Calculations on the (110) facet of Ti₂CuAl (Pmmm) (6.9 Å slab) with PBEsol yield a specific surface energy of 1.92 J/m^2. With MACE-MPA-0 (machine-learned potential), we obtain for the (100) facet of Ti₂SiGe (Pmn2₁) (7.3 Å slab) a specific surface energy of 1.72 J/m^2. Calculations on the (010) facet of MgCd₃S₄ (P2₁/m) (9.5 Å slab) with r²SCAN (remark: doubtful: it includes the strain energy of another functional's geometry) yield a specific surface energy of 0.84 J/m^2. Calculations on the (0001) facet of TaGe₂ (tantalum digermanide) (P6₂22) (9.1 Å slab) with rSCAN (remark: doubtful: it includes the strain energy of another functional's geometry) yield a specific surface energy of 1.87 J/m^2. Calculations on the (010) surface of InGaAlP3 (Imm2) (8.0 Å film) with SevenNet-l3i5 (machine-learned potential) yield a specific surface energy of 0.71 J/m^2. Calculations on the (11-20) facet of Ti₂C (dititanium carbide) (R-3m) (7.7 Å slab) with PBE yield a specific surface energy of 2.89 J/m^2. Calculations on the (010) facet of SiGe₂N₄ (P2₁/m) (7.6 Å slab) with PBEsol yield a specific surface energy of 2.38 J/m^2. With r²SCAN, we obtain for the (010) facet of HfSnO₄ (P2₁/m) (7.0 Å slab) (remark: doubtful: it includes the strain energy of another functional's geometry) a specific surface energy of 1.22 J/m^2. Calculations on the (010) facet of HfWN₂O₂ (Pc) (10.1 Å slab) with PBEsol yield a specific surface energy of 0.66 J/m^2. Calculations on the (0001) facet of MoFe₃ (P6₃/mmc) (4.0 Å slab) with PBEsol yield a specific surface energy of 2.99 J/m^2. Calculations on the (010) facet of In₂AlP₂Sb (Imm2) (6.4 Å slab) with PBE yield a specific surface energy of 0.59 J/m^2. Calculations on the (11-20) surface of RbGdSe2 (R-3m) (6.3 Å film) with PBEsol yield a specific surface energy of 0.64 J/m^2.